According to SCAN+rVV10, titanium nitride (+2% equibiaxial strain in (111)) has a density of states N(E) averaged over approximately E_F ± 0.2 eV of 0.420 states/eV per atom, a mean Fermi velocity ⟨v_F⟩ of 7.070 10⁵ m/s, a strain energy per atom of 15.06 meV per atom and a direction-averaged in-plane stress σ_ip (positive for tension) of 10.86 GPa.
According to optB88-vdW, LaAgZnGa2 in I-4m2 has a density of states N(E) averaged over approximately E_F ± 0.2 eV of 0.399 states/eV per atom.
At the HSE06 level, Nb in Im-3m (-2% biaxial strain in the (001) plane) shows a density of states N(E) averaged over approximately E_F ± 0.2 eV of 1.229 states/eV per atom and a mean Fermi velocity ⟨v_F⟩ of 6.773 10⁵ m/s.
At the r2SCAN level, MgHf2C in P6_3/mmc (constrained to the MgTi2C lattice) shows a density of states N(E) averaged over approximately E_F ± 0.2 eV of 0.687 states/eV per atom.
At the HSE06 level, Ta2NbWCu2 in Cmmm shows a density of states N(E) averaged over approximately E_F ± 0.2 eV of 0.442 states/eV per atom.
According to PBEsol+SOC, PtCoSi in F-43m has a density of states N(E) averaged over approximately E_F ± 0.2 eV of 0.537 states/eV per atom.
According to PBEsol, CoIrGe2 in Pmn2_1 has a density of states N(E) averaged over approximately E_F ± 0.2 eV of 0.778 states/eV per atom.
According to BEEF-vdW, NbZn2Ga in P4/mmm (uniaxially strained by -2.25% along [100], zero transverse strain) has a density of states N(E) averaged over approximately E_F ± 0.2 eV of 0.224 states/eV per atom, a mean Fermi velocity ⟨v_F⟩ of 7.136 10⁵ m/s, a strain energy per atom of 6.093 meV per atom and a uniaxial normal stress (compression negative) of -5.146 GPa.
At the HSE06 level, LaTi3 in Cmmm (remark: doubtful: it relaxed to a cell whose proportions differ from the given one's by over 8%) shows a density of states N(E) averaged over approximately E_F ± 0.2 eV of 0.773 states/eV per atom and a mean Fermi velocity ⟨v_F⟩ of 3.169 10⁵ m/s.
According to r2SCAN-L, Ti2WAl in Fm-3m has a density of states N(E) averaged over approximately E_F ± 0.2 eV of 0.685 states/eV per atom and a mean Fermi velocity ⟨v_F⟩ of 3.153 10⁵ m/s.
At the BLYP level, Zn3PdAg in C2/c (constrained to the Ni3PdAg lattice) shows a density of states N(E) averaged over approximately E_F ± 0.2 eV of 0.270 states/eV per atom.
According to LDA, D019 Ni3Sn (+1.6% equibiaxial strain in (10-10)) has a density of states N(E) averaged over approximately E_F ± 0.2 eV of 0.595 states/eV per atom, a strain energy per atom of 6.661 meV per atom and a direction-averaged in-plane stress σ_ip (positive for tension) of 5.249 GPa.